Crystal  Symmetry  System  Functional  Remark  Result
Cu$_{4}$CsS$_{3}$  P4/mmm, No. 123  DFT-r2SCAN optimised crystal structure  r2SCAN + SOC + Boltzmann transport with a constant relaxation time  the same calculation in r2SCAN missed its lab check on Hall coefficients for a constant mean free path; so anisotropic that a polycrystal's value can lie far from the mean  ordinary weak-field Hall coefficient at 295 K (negative if electron-like) (field along a) 4.54 ×10⁻¹⁰ m³/C; ordinary weak-field Hall coefficient at 295 K (negative if electron-like) (field along c) 6.29 ×10⁻¹⁰ m³/C; ordinary weak-field Hall coefficient at 295 K (negative if electron-like) (averaged over directions) 5.12 ×10⁻¹⁰ m³/C
Mo native oxide, modeled as a-MoO$_{3}$ with 4.1 OH/nm²  -  Hf(NO3)4 adsorbed, in-plane cell area 1.46 nm²  transition-state theory on rev-vdW-DF2//r2SCAN+rVV10  not checked against measurements; one patch of a glass that a learned potential made  Arrhenius activation energy of molecular desorption (250 °C) 0.86 eV; log10 of the rate constant of molecular desorption in s⁻¹ (150 °C) 9.4; log10 of the rate constant of molecular desorption in s⁻¹ (250 °C) 11.4; log10 of the rate constant of molecular desorption in s⁻¹ (350 °C) 12.7
InGaZnO$_{4}$ with an amorphous structure  -  O atom (bonded to 3 Ga; 2.72 Å from the defect) at an O vacancy (charge +2; the missing O was bonded to 1 In and 2 Ga; nearest metals In at 2.1 Å, Ga at 2.6 Å, Ga at 2.7 Å, Ga at 2.8 Å and Zn at 3.0 Å)  r2SCAN  such values missed their lab check; a learned potential made the glass; includes a lasting rearrangement of the glass  quadrupole coupling C_Q of ¹⁷O 4.77 MHz; field-gradient asymmetry η 0.80
wz-AlN:Mg,Hf with 25% Mg and 25% Hf as percentages of all cation sites  -  zero stress, single Al$_{24}$Mg$_{12}$Hf$_{12}$N$_{48}$ SQS, homogeneous polarization switching via the nonpolar h-BN-like phase  HSE06 on r2SCAN+rVV10 geometries  -  theoretical band gap (at the transition state) 2.32 eV
organosilicate glass (SiCOH) in porous form (methyl:Si = 2:3, cell formula Si$_{27}$C$_{18}$O$_{45}$H$_{54}$)  -  one H2O molecule, most favorable site in one cell, center to nearest glass atom 2.77 Å before insertion, shortest contact after insertion 2.15 Å for H–O  PBE0-D3(BJ) on r2SCAN+rVV10 geometries  not checked against measurements; the glass is a bond-switching model  solution energy (from the free gas, negative if bound) -0.44 eV
monoclinic HfO2  P21/c  Na on Hf's site, charge -2, spin 1/2, about C1 symmetry, nucleus: Hf with 7 O at 2.03 to 2.31 Å, 2.04 Å from the atom with the most spin  PBEsol on HSE06 geometries  this charge is never the stable one; the isotropic part lacks core polarization  isotropic ¹⁷⁷Hf hyperfine coupling a -17.3 MHz; axial ¹⁷⁷Hf hyperfine coupling b (A∥ = a + 2b) 1.39 MHz
bixbyite In2O3  Ia-3  S6-symmetric In site  HSE06  -  distance from In to O (the 6 nearest O) 2.18 Å; stretching force constant between In and O (the 6 nearest O) 4.2 eV/Å²
gaseous Zn(OH)(iPr-amd)  -  name: (N,N'-diisopropylacetamidinato)(hydroxo)zinc  ωB97X-D3(BJ)  -  Hirshfeld charge on the Zn atom 0.53 e; Hirshfeld charge on the hydroxo ligand -0.35 e; Hirshfeld charge on the N,N'-diisopropylacetamidinato ligand -0.18 e
orthorhombic Pca2₁ ZrO$_{2}$  -  single-domain (101) epitaxial film at -2% in-plane biaxial strain, 1 ∥ long axis, 3 ∥ polarization defined relative to the fluorite phase  LDA  not checked against measurements  piezoelectric constant e33 -2.18 C/m²; piezoelectric constant e31 -1.10 C/m²; piezoelectric constant e32 -2.16 C/m²; piezoelectric constant e15 -0.17 C/m²; piezoelectric constant e24 0.73 C/m²
AlMe2(OiPr) adsorbed on bare W(110)  -  associative (non-dissociative) adsorption at 0.88 nm⁻²  r2SCAN+rVV10  at best metastable, as a reacted form is lower in r2SCAN+rVV10  shortest bond from adsorbate Al to surface W 2.77 Å; shortest bond from adsorbate C to surface W 2.50 Å; shortest bond from adsorbate O to surface W 2.08 Å; largest change in Al-O bond length on adsorption 0.143 Å; largest change in Al-C bond length on adsorption 0.095 Å; largest change in C-O bond length on adsorption 0.032 Å
gas-phase dissociative electron attachment e⁻ + MoCl5(SMe2) → MoCl4(SMe2)⁻ + Cl  -  -  r2SCAN-D4//ωB97X-D3(BJ)  not checked against measurements  thermochemical threshold energy at 0 K -0.49 eV
P at the Σ3 (112)[1-10] symmetric tilt grain boundary in fcc Rh  -  interstitial, 1.41 solute atoms per nm²  LAK + Landauer transport  the same calculation in r2SCAN missed its lab check on pure metals' clean boundaries; may not be converged  specific resistance added to the clean boundary's -0.003 fΩ m²; specific resistance 0.345 fΩ m²; mean electron reflection probability 44.6 %; Landauer conductance per area 1.293 ×10¹⁵ S/m²
indium gallium oxide (amorphous, 2 In per 1 Ga)  -  In atom (bonded to 6 O at 2.08 to 2.33 Å), quenched structure 1, no defects  HSE06 on r2SCAN geometries  such values missed their lab check, which had only other elements; a learned potential made the glass  quadrupole coupling C_Q of ¹¹⁵In 97 MHz
tetragonal polymorph of HfO$_{2}$ (P42/nmc) with silicon replacing 6.25% of the host cations  -  in-plane lattice fixed to the polar phase's (001) plane at +1% biaxial strain, most stable orientation of this phase, one Hf$_{30}$Si$_{2}$O$_{64}$ special quasirandom structure  LDA  the same calculation in r2SCAN+rVV10 missed its lab check; the polar phase is strongly distorted; the tetragonal cell is distorted, and is tetragonal only on average  energy relative to the polar Pca21 film -15.7 meV per formula unit
Zr in place of Hf at the 180° domain wall on (110) in polar orthorhombic (Pca21) Hf0.5Zr0.5O2  -  with the tetragonal pattern reversed and the polar layers in register, cations ordered in planes that alternate along c, charge 0, defect at (0, 0, 0) of the non-polar parent's cell, one defect per 74 Å² of wall  HSE06 on r2SCAN+rVV10 geometries  not checked against measurements  binding energy to the wall (positive if they attract) -0.001 eV; size of its energy difference between the two domains 0.001 eV
gas-phase dissociation TeH(NHMe)⁻ (in loosely held pieces) → Te(NHMe) + H⁻  -  -  ωB97M-V//ωB97X-D3(BJ)  not checked against measurements  dissociation energy at 0 K 2.30 eV
clean Mo(110) surface  -  reaction [C5H4N]* + Mo(NtBu)2(NMe2)2 → NMe2* + [C5H4N]Mo(NtBu)2(NMe2)* (Mo(NtBu)2(NMe2)2 = bis(tert-butylimido)bis(dimethylamido)molybdenum) at a full inhibitor layer of pyridine (bound by pyridine → C5H4N* + ½ H2; 4.6 per nm²), less one molecule per cell,, in-plane cell area 1.54 nm²  optB88-vdW//r2SCAN+rVV10  not checked against measurements; from a constrained structure, not a true saddle; its electronic state is in doubt  activation barrier (from the adsorbed state) 2.23 eV
4H-SiC  P63mc  As on Si's site next to interstitial O, 4H polytype, charge 0, spin 1/2, on the quasi-cubic site of Si, about C1 symmetry, nucleus: C with 4 Si at 1.88 to 1.90 Å, 3.52 Å from the atom with the most spin  r2SCAN on HSE06 geometries  this charge is never the stable one; probably depends on the cell's size  net spin on the atom (in its Voronoi cell) 0.007 electrons
methylated amorphous SiO2 (a model of SiOCH), with 2.8 Si-CH3 and 1.4 OH per nm²  -  reaction O-H* + RuCpEt(CO)2 → O-Ru(C5H5)(CO)2* + C2H6 (RuCpEt(CO)2 = dicarbonyl(cyclopentadienyl)(ethyl)ruthenium) at a full inhibitor layer of bis(dimethylamino)dimethylsilane (bound by SiMe2(NMe2)2 + H* → SiC4H12N* + C2H7N; 0.7 per nm²), 1.45 nm² cell, gas at 10 Pa  transition-state theory on r2SCAN+rVV10  not checked against measurements; an unconfirmed saddle; one patch of a glass that a learned potential made; the separated products may be too high; the slab may have a lower form; with estimated vibrations  log10 of the net rate per site in s⁻¹, ignoring competing reactions (150 °C) -20.9; log10 of the net rate per site in s⁻¹, ignoring competing reactions (250 °C) -17.2; log10 of the net rate per site in s⁻¹, ignoring competing reactions (350 °C) -14.6
amorphous In-Ga-Zn oxide (In:Ga:Zn = 3:2:1)  -  Zn atom (bonded to 5 O; 3.52 Å from the defect) at an O vacancy holding one H (charge -1; as H on metal; the missing O was bonded to 2 In and 2 Ga; nearest metals Ga at 2.0 Å, In at 2.1 Å, In at 2.2 Å, Ga at 2.2 Å and In at 3.5 Å)  HSE06 on r2SCAN geometries  such values missed their lab check; a learned potential made the glass; metals trap two of the electrons, and in HSE06 such forms are almost never as stable as charge +1  quadrupole coupling C_Q of ⁶⁷Zn -12.9 MHz
TiSi$_{2}$ (titanium disilicide)  Fddd, No. 70  titanium interstitial (Ti$_\text{i}$), axes labelled so that c > b > a  RPBE  not checked against measurements  effective formation energy (stoichiometric crystal at 300 °C) 3.80 eV
the gas-phase reaction In(iBu)3 → InH(iBu)2 + Me2C=CH2  -  -  transition-state theory on ωB97M-V//PBE0-D3(BJ)  not checked against measurements  log10 of the high-pressure rate constant in s⁻¹ (200 °C) -1.8; log10 of the high-pressure rate constant in s⁻¹ (300 °C) 0.8; log10 of the high-pressure rate constant in s⁻¹ (400 °C) 2.6
Si (silicon)  Fd$\bar{3}$m, No. 227  substitutional Ge on the Si site at the interstitial-type Frank partial dislocation, Burgers vector 1/3⟨111⟩, line along ⟨110⟩, fault plane (111), core structure: 5/7 ring, with every atom fourfold, one defect per 15.4 Å of line  r2SCAN  this method missed its lab check  binding energy to the dislocation (positive if they attract, Fermi level 0.16 eV above the valence band) 0.13 eV; binding energy to the dislocation (positive if they attract, Fermi level 0.42 eV above the valence band) 0.13 eV
Cu$_{2}$O(100) with 5.6 bridging OH/nm² (model of native copper oxide)  -  reaction [C4H12NSi]* + Ru(tmm)(CO)3 → [C4H12NSi]Ru(tmm)(CO)2* + CO (Ru(tmm)(CO)3 = tricarbonyl(trimethylenemethane)ruthenium) at a full inhibitor layer of bis(dimethylamino)dimethylsilane (bound by SiMe2(NMe2)2 + H* → SiC4H12N* + C2H7N; 1.4 per nm²), in-plane cell area 1.43 nm²  r2SCAN+rVV10  an unconfirmed saddle  reacting Ru-N distance at the transition state 2.91 Å; reacting Ru-C distance at the transition state 2.64 Å